Simulation summary

HSE06 gives Si hopping along Si⁰-Si²⁺-O at a Si(110)/SiO2 interface, model D (entry 25: Si-Si 2.35 Å, Si-O-Si 134°) a ΔE_f referenced to the same atom in the Si crystal of 2.59 eV, a reaction energy of the hop of 0.950 eV and a diffusion barrier of 1.23 eV. HSE06 gives the boron diffusion path following Si(IV)–O–Si(IV) unit 1 with a bridging angle of 117° in the amorphous SiO2 network (model G) a ΔE_f referenced to the same atom in the Si crystal of 2.30 eV, a reaction energy of the hop of 0.430 eV and a diffusion barrier of 1.49 eV. r2SCAN (VASP, relaxed, arrangements: 3, force limit: 0.015) predicts that H jump around site 31 in a-SiO2 model E (path As→Si⁴⁺→CH2, As and CH2 on O sites, Si-O-Si = 120°, 120°) has a ΔE_f referenced to the same atom in the Si crystal of -2.40 eV. PET-MAD (a learned potential) gives the calcium diffusion step along an O-Si⁴⁺-O unit in +2.0%-strained amorphous SiO2 (structure A, around site 110, 150° and 144° Si-O-Si bridges) a ΔE_f referenced to the same atom in the Si crystal of -3.84 eV and a diffusion barrier of 3.03 eV. r2SCAN (VASP, on a learned potential's structure, repeats: 2x2x1) gives an atom of oxygen migrating along Si(0)–Si(II)–O at the model B (001) Si–SiO2 interface (entry 12, 2.34 Å Si–Si bond, 138° Si–O–Si angle) a ΔE_f referenced to the same atom in the Si crystal of -0.89 eV. HSE06 (VASP, on a learned potential's structure, cutoff ev: 600, fock grid: Normal, mesh: 2) gives the platinum diffusion step along Si(2+)-O-Si(4+) at the SiO2-on-Si(110) interface with +2.0% applied strain (model D, across 30, Si-O-Si angle 163 degrees) a ΔE_f referenced to the same atom in the Si crystal of 2.06 eV. PET-MAD (a learned potential) gives arsenic moving along the Si³⁺–O–Si³⁺ bridge (no. 21, bond angle 146°) at a rough boundary between (001)-oriented silicon and SiO2 a ΔE_f referenced to the same atom in the Si crystal of 4.05 eV and a diffusion barrier of 0.33 eV. r2SCAN (VASP, on a learned potential's structure, repeats: 2x1x1, spin orbit: False) gives Sb migration along the O–Si⁴⁺–O path in a-SiO2 (model A, around site 53, Si–O–Si angles 132° and 145°) a ΔE_f referenced to the same atom in the Si crystal of 1.82 eV. HSE06 (CP2K, on relaxed structures) predicts that the S jump across Si(II)-O-Si(IV) bridge no. 29 (bond angle 171°) in model A of the SiO2/Si(001) interface has a ΔE_f referenced to the same atom in the Si crystal of 1.39 eV and a diffusion barrier of 0.66 eV. HSE06 gives Na hopping along O-Si⁴⁺-O in amorphous SiO2, model D (around 40: Si-O-Si 123° and 128°) a ΔE_f referenced to the same atom in the Si crystal of -0.95 eV. HSE06 gives H jump around site 31 in a-SiO2 model E (path P→Si⁴⁺→CH2, P and CH2 on O sites, Si-O-Si = 120°, 120°) a ΔE_f referenced to the same atom in the Si crystal of -2.91 eV and a diffusion barrier of 2.80 eV. r2SCAN (CP2K, relaxed, arrangements: 3, cutoff ry: 1400) gives the Ge jump along the O-Si⁴⁺-O unit around site 8 (Si-O-Si bond angles of 127° and 136°) in model D of the Si(110)-SiO2 interface a ΔE_f referenced to the same atom in the Si crystal of 2.88 eV.